Simulation summary

## SiC (F-43m), N on C's site at the C core of the 90° Shockley partial, Burgers vector 1/6⟨112⟩, line along ⟨110⟩, glide plane (111), core structure: glide set, with the double-period reconstruction, one defect per 12.3 Å of line
r2SCAN results
nearest-neighbor distance of N at the dislocation core, charge state +1: 1.82 Å
Löwdin charge on N at the dislocation core in charge state +1: -0.88 e
distance r from the core center, most stable site, charge state +1: 3.1 Å
excess Voronoi volume of its most stable site in the clean dislocation core, for charge state +1: -8.1 %